{"compound": "RbHIBr", "space_group": "Pm", "method": "r²SCAN+rVV10 shifted to the HSE06 gap", "refractive index at 37° from [001] at a wavelength of 589 nm": 1.64, "nb(589 nm)": 1.65, "refractive index at 589 nm in a direction 45° from the a axis": 2.06}
{"compound": "HfNp₂Na₃S₆", "space_group": "C2/m", "method": "r²SCAN", "Np 6d PDOS at EF (states/eV/Np atom)": 0.69, "Np 5f PDOS at EF (states/eV/Np atom)": 0.19, "Hf 5d PDOS at EF (states/eV/Hf atom)": 1.16, "S 3p PDOS at EF (states/eV/S atom)": 0.072}
{"compound": "Ga₃Pt₄Y₂", "space_group": "Cmce", "method": "r²SCAN", "average partial charge on yttrium by Bader partitioning [e]": 1.81, "average partial charge on platinum by Bader partitioning [e]": -1.28, "average partial charge on gallium by Bader partitioning [e]": 0.50}
{"compound": "CrF3·9H2O", "space_group": "R3", "method": "r²SCAN+U+rVV10", "average partial charge on chromium by Bader partitioning [e]": 2.01, "average partial charge on oxygen by Bader partitioning [e]": -1.28, "average partial charge on hydrogen by Bader partitioning [e]": 0.66, "average partial charge on fluorine by Bader partitioning [e]": -0.80}
{"compound": "WFr₂F₆", "space_group": "I4/mmm", "method": "r²SCAN+U", "W 5d orbital occupancy per atom": 3.3, "tungsten 5d band centre (filled states only, valence band top at zero) [eV]": -3.99, "F 2p orbital occupancy per atom": 5.6, "fluorine 2p band centre (filled states only, valence band top at zero) [eV]": -4.81}
{"compound": "Al₂CuY", "space_group": "Cmcm", "method": "r²SCAN", "NN Cu–Al separation [angstrom]": 2.38, "NN Y–Cu separation [angstrom]": 3.13}
{"compound": "PuK₃P₂S₈", "space_group": "P2₁/c", "method": "r²SCAN+rVV10", "NN P–S separation [angstrom]": 2.00, "NN Pu–S separation [angstrom]": 2.87, "NN K–S separation [angstrom]": 3.09}
{"compound": "WCaF₅", "space_group": "C2/c", "method": "r²SCAN+U", "elastic constant C46 [GPa]": -9.5}